Calculated properties

scheelite-type calcium molybdenum oxide [#88] by MS-PBEl => hole mass (harmonic mean over directions) 2.212 m_e
Li2TaNbO4 [P-3m1], 2 + 2 superlattice by MACE-MPA-0 (machine-learned potential) => bulk modulus 178 GPa
monoclinic Ta-V-Pd compound TaVPd [#11], 2/2 SL by r2SCAN => energy of formation -0.20 eV per atom
CaMgTaN3 [C2] by HSE06 => mean distance from Ta to its 5 nearest neighbours 2.049 Å
triclinic lanthanum silver gold oxide (La₂AgAuO₄) [#2], 1/1 SL by PBEsol => energy of formation -2.24 eV per atom
MnCoGe [Pnma] by MACE-MPA-0 (machine-learned potential) => energy of formation -0.23 eV per atom
monoclinic BaBi₂CaH₂Zn₂ [#6], 1/1 SL by HSE06 => energy of formation -0.57 eV per atom
orthorhombic Ru-Bi compound RuBi [#62] by r2SCAN => density 12.51 g/cm³, mean distance to the nearest neighbour 2.706 Å, lattice constant a 5.911 Å, lattice constant b 4.058 Å, lattice constant c 6.862 Å, mean distance from Bi to its 6 nearest neighbours 2.764 Å
Zn3Ir3Co2 [Pmmm], 1 + 1 superlattice by vdW-DF-cx => net moment 0.41 μB per atom
orthorhombic magnesium metastannate [#63] by TPSS => mean electron mass 0.25 electron masses
tetragonal Ta-W-Ru compound Ta₄WRu₃ [#123] by r2SCAN => volume 16.0 Å³ per atom
hexagonal GeSiY [#191], 4/4 SL by PBEsol => energy of formation -0.57 eV per atom
tetragonal Sc-Ru-Fe compound Sc₃Ru₂Fe [#123] by PBEsol => energy of formation -0.35 eV per atom
tetragonal Ta-Nb-Fe-Pt compound TaNbFe₄Pt₂ [#123], 1/1 SL by PBEsol => energy of formation -0.33 eV per atom
tetragonal GeSe₄Sn [#82], 1/1 SL by evGW@r2SCAN => onset of strong absorption (10 per μm) 3.332 eV, reflectance at 589 nm 20.46 %, refractive index at 589 nm 2.652, extinction coefficient at 589 nm 0.000, refractive index at 193 nm 2.325, extinction coefficient at 193 nm 1.962
CoCuAuNi2 [P4mm], 1 + 1 superlattice by HSE06 => density of states within about 0.4 eV of the Fermi level 0.354 states/eV per atom, spin polarisation near the Fermi level -38.82 %, largest spin moment on one atom 2.228 μB
orthorhombic V-Mn-Cr-Al compound V₄MnCrAl₂ [#47], 2/2 SL by r2SCAN => volume 12.8 Å³ per atom
hcp gold [#194] by PBEsol => elastic constant C33 230.3 GPa, elastic constant C44 23.90 GPa, Poisson's ratio (Hill average) 0.418, longitudinal speed of sound in a polycrystal 3.330 km/s, transverse speed of sound in a polycrystal 1.247 km/s, elastic Debye temperature 163.8 K [observed: Au (Fm-3m): longitudinal speed of sound 3240 m/s (293 K, hard drawn), transverse speed of sound 1200 m/s (293 K, hard drawn); Au (fcc, Fm-3m): Debye temperature 165 K (0 K, calorimetric); Au (phase not stated): Poisson's ratio 0.42 (298 K, 99.8% purity)]
HgCdSSe [R3m] by Stillinger-Weber (force field) => shear modulus (Hill average) 27.84 GPa, Young's modulus (Hill average) 72.07 GPa, elastic constant C11 98.89 GPa, elastic constant C12 39.46 GPa, elastic constant C13 36.63 GPa, elastic constant C33 102.0 GPa
monoclinic NbS₂Se₂Ta [#8], 1/1 SL by r2SCAN+D3(BJ) => mean distance from Ta to its 6 nearest neighbours 2.528 Å, mean distance from Nb to its 6 nearest neighbours 2.535 Å
CsRbAg2Cd2Se4 [P-4m2], 1 + 1 superlattice by PBEsol => mean electron mass 0.13 electron masses
3R-niobium(IV) selenide [#160] by PBEsol+DMFT => largest lasting moment of a d shell in the paramagnet 0.272 μB, largest instantaneous moment of a d shell 1.713 μB, mass enhancement of the quasiparticles 1.190
zinc-blende gallium mononitride [#216] by PBEsol => lattice constant a 4.497 Å, density 6.117 g/cm³, mean distance to the nearest neighbour 1.947 Å, mean distance from Ga to its 4 nearest neighbours 1.947 Å [observed: a = 4.52 Å (β), density 6.095 g/cm³ (zincblende)]
Ta2Pd5Ir5 [P2/m], 1 + 1 superlattice by HSE06 => volume 14.7 Å³ per atom